1. ThSiO4(100) on a cubic ZrO2(111) substrate: r2SCAN+rVV10 work of separation 1.59 J/m2, shortest interfacial contact distance 2.10 Å, interface dipole barrier 0.26 eV
2. K0.5Na0.5SbO3/La0.5Bi0.5Al0.75In0.25O3 heterojunction on a (001) SrTiO3 substrate: a dielectric-dependent hybrid+SOC hole barrier from K0.5Na0.5SbO3 into La0.5Bi0.5Al0.75In0.25O3 -1.294 eV, calculated Eg(K0.5Na0.5SbO3) 2.540 eV, calculated Eg(La0.5Bi0.5Al0.75In0.25O3) 4.112 eV
3. 3C-SiC(110) with a Co2Si overlayer: r2SCAN interface energy 2.40 J/m2
4. InGaP (50% In)/AlGaAs (56.25% Al) heterojunction on a (001) GaAs substrate: HSE06+SOC electron barrier from In0.5Ga0.5P into Al0.5625Ga0.4375As 0.183 eV, hole barrier from In0.5Ga0.5P into Al0.5625Ga0.4375As -0.167 eV, calculated Eg(In0.5Ga0.5P) 1.940 eV, calculated Eg(Al0.5625Ga0.4375As) 1.956 eV
5. In2Se3-tet on GeI2: r2SCAN+rVV10 with HSE06 band edges (remark: this method failed a lab check: barrier for holes) hole barrier from GeI2 into In2Se3-tet -0.768 eV
6. SiGe(110) with an AuGa2 overlayer: r2SCAN interface energy 0.79 J/m2
7. film of Au(111) on rock salt-structured MgO(110): r2SCAN+rVV10 interfacial separation 2.43 Å
8. ZrCoBi(110) on a NaHF2(11-20) substrate: r2SCAN+rVV10 work of separation 0.69 J/m2, shortest interfacial contact distance 2.07 Å, interface dipole barrier 1.45 eV
9. film of CuAu(101) on MnP-structured NiSi(011): r2SCAN+rVV10 work of separation 2.60 J/m2, min(W_sep, 2γ_metal) 2.60 J/m2, Young's contact angle 32 deg, interfacial separation 1.69 Å
10. LaB6(111) on a CaGa4O7(110) substrate: r2SCAN+rVV10 (remark: this method failed a lab check: work of separation) work of separation 1.46 J/m2
11. interstitial H at the SiO2/Si(110) interface, abrupt model, impurity sheet density 1.59×10¹⁴ cm⁻²: r2SCAN (remark: another sort of site lies lower; a nearly equal site gives another shift; an idealized interface; this method failed its lab check) segregation energy relative to bulk silicon -0.22 eV
12. I4mm BaSrTi2O6(100) [perovskite (110)] on F-43m TiCoSb(110): r2SCAN+rVV10 work of separation 2.12 J/m2, shortest interfacial contact distance 1.85 Å, interface dipole barrier -0.87 eV
13. Fm-3m ZrN(100) on P42/mnm FeF2(001): r2SCAN+rVV10 with HSE06 band edges (remark: this method failed a lab check: a barrier's change between two metals on one substrate) Schottky barrier height for electrons 1.95 eV, Schottky barrier height for holes 1.76 eV
14. RbSmO2(10-14) on a BaMoO4(112) substrate: r2SCAN+rVV10 work of separation 0.85 J/m2, shortest interfacial contact distance 2.54 Å, interface dipole barrier -1.59 eV
15. film of Nb3Se4(10-10) on Sr3SiO(100): r2SCAN+rVV10 with HSE06 band edges (remark: this method failed a lab check: a barrier's change between two metals on one substrate) Schottky barrier height for electrons 0.75 eV, Schottky barrier height for holes -0.06 eV
16. 3C-SiC(001) with a Sc2Pt overlayer: r2SCAN interface energy 1.41 J/m2
17. Pbca HfO2(001) on Ia-3 Lu2O3(100): r2SCAN+rVV10 with HSE06 band edges hole barrier from HfO2 into Lu2O3 -0.97 eV, electron barrier from Lu2O3 into HfO2 -0.68 eV
18. P42/mnm TiO2(100) on P-3m1 CaMg2N2(0001): r2SCAN+rVV10 work of separation 1.01 J/m2, shortest interfacial contact distance 2.02 Å, interface dipole barrier 1.71 eV
19. Fm-3m Au(110) on P21/c Ba3As14(010): r2SCAN+rVV10 with HSE06 band edges (remark: this method failed a lab check: a barrier's change between two metals on one substrate) Schottky barrier height for electrons 0.89 eV, Schottky barrier height for holes 0.87 eV
20. LaGaO3/KNbO3 heterojunction on a (001) SrTiO3 substrate: a dielectric-dependent hybrid+SOC (remark: this method failed a lab check: barrier for electrons) electron barrier from LaGaO3 into KNbO3 -2.733 eV
21. trigonal Si3N4(10-10) on a SnO2(100) substrate: r2SCAN+rVV10 shortest interfacial contact distance 1.63 Å, interface dipole barrier 2.18 eV
22. Ta3Co/HfSiO4 interface: r2SCAN with HSE06 band edges (remark: a learned potential made the glass; doubtful) Schottky barrier height for holes 4.616 eV
23. β-(Al0.375Ga0.625)2O3/β-Ga2O3 heterojunction on a (010) β-Al0.75In0.25GaO3 substrate: a dielectric-dependent hybrid+SOC (remark: this method failed a lab check: barrier for holes) hole barrier from β-(Al0.375Ga0.625)2O3 into β-Ga2O3 0.017 eV
24. interface between SiO2 and 4H-SiC: dielectric-dependent PBE0 (remark: a learned potential made the glass) calculated electronic band gap of the insulating layer 9.830 eV
25. Sr2SnS4(100)/As2Se3(010) interface: r2SCAN+rVV10 with HSE06 band edges hole barrier from Sr2SnS4 into As2Se3 -0.35 eV, electron barrier from As2Se3 into Sr2SnS4 1.27 eV
26. Ga2Se3(010)/SrTiO3(110) interface: r2SCAN+rVV10 with HSE06 band edges hole barrier from Ga2Se3 into SrTiO3 2.38 eV, electron barrier from SrTiO3 into Ga2Se3 1.10 eV
27. amorphous Lu0.9Zr0.1O1.55 on GaN: r2SCAN with hybrid band edges (remark: a learned potential made the glass) valence-edge offset (hole barrier) 1.212 eV
28. 1L-WSe2/1L-antimonene: HSE06 with r2SCAN's spin-orbit shift calculated Eg(antimonene) 1.466 eV, calculated Eg(WSe2) 1.720 eV
29. ScSi on β-Ga2O3(001): r2SCAN with HSE06 band edges (remark: this method failed its lab check) Schottky barrier height for electrons -0.10 eV, Schottky barrier height for holes 4.28 eV
30. film of Co2FeAl(110) on CaCrO4(101): r2SCAN+rVV10 with HSE06 band edges (remark: this method failed a lab check: a barrier's change between two metals on one substrate) Schottky barrier height for electrons 0.26 eV, Schottky barrier height for holes 3.30 eV
31. interstitial fluorine atom at the interface of In0.5Ga0.5P grown on (001)-oriented GaAs, impurity sheet density 1.56×10¹⁴ cm⁻²: r2SCAN interface segregation energy with respect to a bulk-like site in GaAs -0.30 eV, interface segregation energy with respect to a bulk-like site in In0.5Ga0.5P -0.24 eV, ΔE for solute transfer (bulk GaAs → bulk In0.5Ga0.5P) -0.07 eV
32. In4Te3(010) on an YF3(010) substrate: r2SCAN+rVV10 work of separation 0.20 J/m2, shortest interfacial contact distance 2.66 Å, interface dipole barrier 0.07 eV